Simulation summary

## monoclinic hafnia (space group P2<sub>1</sub>/c), hydrogen-fluorine pair (H<sub>i</sub>–F<sub>i</sub>), most stable configuration of each charge state
DFT-r2SCAN results
remark: not checked against measurements
charge-state transition level (0/+1) referenced to the VBM: 0.33 eV
d(E<sub>T</sub> − E<sub>V</sub>)/dp, +1/0 level: 24 meV/GPa
d(E<sub>C</sub> − E<sub>T</sub>)/dp, +1/0 level: -19 meV/GPa

## monoclinic zirconium dioxide, interstitial copper (Cu<sub>i</sub>), atoms exchanged with reservoirs of the pure elements
DFT-HSE06 results
remark: a lower state may be missing; not checked against measurements
defect formation energy at mid-gap: 2.00 eV
lowest-formation-energy charge state at midgap: 1 e
E<sub>form</sub> at the VBM (q = +3): -3.98 eV
E<sub>form</sub> at the VBM (q = +2): -3.14 eV
E<sub>form</sub> at the VBM (q = +1): -0.64 eV
E<sub>form</sub> at the VBM (q = -1): 8.66 eV

## β-Si<sub>3</sub>N<sub>4</sub>(0001) functionalized with Si-H (6.0 nm⁻²) and NH (6.0 nm⁻²), reaction Si-H* + RuO4 → Si-(RuO4·H)*, 1.50 nm² supercell
HSE06-D3(BJ)//r2SCAN+rVV10 results
remark: not checked against measurements
reaction energy from the separated reactants to the adsorbed products, with the surface annealed: -4.14 eV

## gas-phase reaction GaH3 → GaH2 + H
ωB97M(2)//PBE0-D3(BJ) results
remark: not checked against measurements
enthalpy of bond dissociation at 298 K: 339.2 kJ/mol

## single Ga adatom on a free-standing pristine 1H-MoS<sub>2</sub> monolayer
r2SCAN+rVV10 results
remark: not checked against measurements
ΔE‡ for passage through the sheet, relative to the landing site: 4.98 eV

## the reaction SiI3CH2CHCH2* → SiI2CH2CHCH2* + I* on Si-terminated CoSi2(111)
rev-vdW-DF2 results
stretched Si-I bond length in the TS geometry (bond breaking): 2.83 Å
transition-state imaginary-mode wavenumber with immobile slab atoms, sign dropped: 35 cm-1
net Bader charge on the adsorbate in the activated complex: -1.00 e
zero-point vibrational energy correction to the forward reaction barrier: -0.03 eV

## single absorbed water molecule in amorphous InGaZnO<sub>4</sub> (as H2O or 2 OH), at a site beside a void where it rests at charge 0 as two hydroxyls, with O bonded to Zn at 2.03 Å, Zn at 2.20 Å, In at 2.29 Å, and O bonded to In at 2.18 Å, In at 2.19 Å
DD-PBE0 results
remark: a learned potential made the glass; not checked against measurements, and a related check on crystals missed; one site in one model
ΔE(molecule → 2 OH): -0.38 eV

## Si(100)-(2×1), with one H on each dimer atom, C atom (in C4F5; bonded to 2 F and C; 2.6 Å above the adsorbate-free surface's top heavy atom) of reacted hexafluorobutadiene (split into C4F5 (on Si) and F (on Si)), coverage 0.85 per nm²
r2SCAN ΔSCF on r2SCAN+rVV10 geometries results
remark: not checked against measurements; other products may be lower; less sure, as electrons probably drifted into a level that the hole pulls down
C 1s binding energy shift relative to C bonded to 2 F and C in gas-phase C<sub>4</sub>F<sub>6</sub>: -2.37 eV
final-state contribution to the C 1s core-level shift relative to C bonded to 2 F and C in gas-phase C<sub>4</sub>F<sub>6</sub>: -2.13 eV

## bare Cu(111), reaction [C6H6N]* + HfCpCl3 → Cl* + [C6H6N]Hf(C5H5)Cl2 (HfCpCl3 = trichloro(cyclopentadienyl)hafnium) at a full inhibitor layer of aniline (bound by aniline → C6H6N* + ½ H2; 5.4 per nm²), 1.48 nm² cell, gas at 10 Pa
transition-state theory on rev-vdW-DF2//r2SCAN+rVV10 results
remark: not checked against measurements; a surface atom is drawn up, over an unknown barrier; an inhibitor lifts off the surface, over an unknown barrier; from a constrained structure, not a true saddle; includes a rearrangement of the surface; the top may be a constrained point on the way into the layer; the true top may be higher; with estimated vibrations
Arrhenius activation energy of the surface reaction starting from the adsorbed state at 250 °C: 1.47 eV
lg(k/s⁻¹) for the reaction starting from the adsorbed state, 250 °C: -1.5
log10 of the reaction probability at 250 °C: -16.3

## gas-phase Mo(O<sub>2</sub>CH)⁺ production via e⁻ + Mo(O<sub>2</sub>CH)<sub>2</sub> → Mo(O<sub>2</sub>CH)⁺ + O<sub>2</sub>CH + 2e⁻
ωB97M-V//ωB97X-D3(BJ) results
remark: not checked against measurements
0 K thermochemical threshold energy: 12.21 eV

## HCl-mediated Al–O bond scission in the Al<sub>2</sub>O<sub>3</sub> model cluster Al(OH)F(H<sub>2</sub>O)-OAl(OH)<sub>2</sub>(H<sub>2</sub>O) in water, extra explicit H2O: 3, etchant: 1 mol/L, preassociated, pathway: metal binds incoming ligand first
ωB97M-V/C-PCM//B3LYP-D4 results
remark: this method missed its lab check; the change with temperature is unreliable; the metal has fewer neighbors than in many solids, so may react far more easily than its film; the metal may hold too few waters; ωB97M-V's barriers on metals are below measured ones; forms with a further bridge, which can be much lower, were left out
log10 of the Eyring rate constant per bond (s⁻¹) at 80 °C and 1 M preassociated etchant: 0.0

## decomposition of adsorbed CH<sub>3</sub>CHCHC to adsorbed CH<sub>2</sub>CHCHC and adsorbed H on silicon-terminated TiSi(210) (indexed with b < c < a)
r2SCAN+rVV10//rev-vdW-DF2 results
remark: the same calculation in rev-vdW-DF2 missed its lab check
E<sub>TS</sub> − E<sub>IS</sub>, with the adsorbed reactant as initial state: 1.04 eV

## the gas-phase dissociative ionization e⁻ + SnCl(NH2)3 → SnCl(NH2)2⁺ + NH2 + 2 e⁻
r2SCAN-D4//ωB97X-D3(BJ) results
remark: not checked against measurements
0 K thermochemical threshold energy: 10.24 eV

## AsHF + F⁺ dissociation channel of isolated AsHF<sub>2</sub>⁺
ωB97M-V//ωB97X-D3(BJ) results
remark: not checked against measurements
dissociation energy (T = 0 K): 11.14 eV

## α-cristobalite SiO<sub>2</sub>(101) at a hydroxyl coverage of 4.9 nm⁻² (one OH per silanol Si), reaction O-SiH(NMe2)2* + OH → O-Si(NMe2)2* + H2O (hydrogen abstraction by a radical; following O-H* + SiH(NMe2)3 → O-SiH(NMe2)2* + HNMe2; the grafted Si is bonded to one O of the surface), 1.63 nm² supercell
HSE06-D3(BJ)//r2SCAN+rVV10 results
remark: not checked against measurements
E<sub>rxn</sub> (non-interacting reactants to non-interacting products): -1.14 eV
reaction energy from isolated reactants to adsorbed products (before desorption): -1.36 eV
desorption energy of the gas-phase product: 0.22 eV

## acac loss from adsorbed Rh(C<sub>2</sub>H<sub>4</sub>)<sub>2</sub>(acac), giving Rh(C<sub>2</sub>H<sub>4</sub>)<sub>2</sub>* + acac*, on Rh(211), acac: acetylacetonate
harmonic transition-state theory on optB88-vdW//rev-vdW-DF2 results
remark: the same calculation in rev-vdW-DF2 missed its lab check on barriers; a pose with a barely broken bond is lower
log10 of the site-normalized backward rate constant in s⁻¹ at unit coverages, 300 °C: -2.5

## aniline adsorbed on hydroxylated α-Al2O3(0001), with 15.3 bridging OH per nm², 0.73 intact molecules per nm²
r2SCAN+rVV10 results
distortion energy of the surface on adsorption: 0.05 eV
deformation energy of the adsorbate: 0.02 eV
interaction energy between the deformed adsorbate and the deformed surface: -0.81 eV
dispersion component of the adsorption energy from the nonlocal correlation functional: -0.39 eV

## pristine Ru(0001), reaction [C5H6O2]H* + TiCl4 → [C5H6O2]TiCl3* + HCl at a full inhibitor layer of acetylacetone (enol) (bound by Hacac → C5H7O2* + ½ H2; 2.5 per nm²), 1.57 nm² supercell, gas pressure 10 Pa
transition-state theory on rev-vdW-DF2//r2SCAN+rVV10 results
remark: not checked against measurements; from a constrained structure, not a true saddle; the top may be a constrained point on the way into the layer; with estimated vibrations
common logarithm of the net per-site reaction rate in s⁻¹ at 150 °C, competition from other reactions ignored: 1.5
common logarithm of the net per-site reaction rate in s⁻¹ at 250 °C, competition from other reactions ignored: 1.6
common logarithm of the net per-site reaction rate in s⁻¹ at 350 °C, competition from other reactions ignored: 1.7

## N-doped amorphous Ga-Zn-O (one N_O, Ga:Zn = 1:1), O site, d(Ga–O) = 1.80, 1.83 Å and d(Zn–O) = 1.95 Å in the defect-free cell
DFT-HSE06 results
remark: a learned potential made the glass; not checked against measurements, and a related check on crystals missed; a single hole may be bound too weakly; one site in one model
charge-state transition level (0/+1) under the CBM: 1.38 eV
charge-state transition level (−1/0) under the CBM: 0.79 eV
charge-state transition level (0/+1) referenced to the VBM: 1.59 eV
charge-state transition level (−1/0) referenced to the VBM: 2.18 eV

## Al(CH3)Cl2 adsorbed on Ni(111)
RPBE//rev-vdW-DF2 results
remark: the same calculation in rev-vdW-DF2 missed its lab check; a bond is so stretched that an adsorbate may be little more than its pieces; some starts fell apart, so it may be short-lived
chemisorption or physisorption energy (negative if bound): -0.52 eV
formation energy taking Al(s), CH<sub>4</sub>(g), HCl(g) and H<sub>2</sub>(g) as the reference states: -1.94 eV

## Si DB with three Si nearest neighbours near the interface of Si(001)/SiO<sub>2</sub>/HfO<sub>2</sub>:La, depth 0.7 Å in the Si, upper (001) face against SiO<sub>2</sub>, interface 1
DFT-HSE06 results
remark: one site in one model
net magnetic moment (spin only) in charge state -1: 0.00 Bohr magnetons
nearest-neighbor distance of the Si atom, to Si, charge state -1: 2.345 Å
partial charge of the silicon atom from intrinsic atomic orbitals, charge state -1: -0.32 e

## amorphous In-Ga-Zn-O (In:Ga:Zn = 1:3:6), O atom (bonded to 1 Ga and 3 Zn; 3.18 Å from the defect) at an O vacancy holding one H (charge +1; as H on metal; the missing O was bonded to 1 Ga and 3 Zn; nearest metals Ga at 1.7 Å, Zn at 2.1 Å, Zn at 2.4 Å, Zn at 2.8 Å and Zn at 3.3 Å)
HSE06 on r2SCAN geometries results
remark: such values missed their lab check; a learned potential made the glass
¹⁷O quadrupole coupling constant (C_Q): -3.28 MHz

## the gas-phase dissociation ZnEt(OtBu) → Zn(OtBu) + C2H5
ωB97M-V//ωB97X-D3(BJ) results
remark: not checked against measurements
BDE(0 K): 2.99 eV

## amorphous In-Ga-Zn-O (In:Ga:Zn = 1:3:2), O atom (bonded to 1 In, 1 Ga and 1 Zn; 3.15 Å from the defect) at interstitial H (charge -1; as a hydroxyl; nearest metals Ga at 2.4 Å, In at 2.7 Å, In at 2.8 Å, Ga at 3.1 Å and Zn at 3.4 Å)
HSE06 on r2SCAN geometries results
remark: such values missed their lab check; a learned potential made the glass; metals trap two of the electrons, and in HSE06 such forms are almost never as stable as charge +1
¹⁷O quadrupole coupling constant (C_Q): 6.24 MHz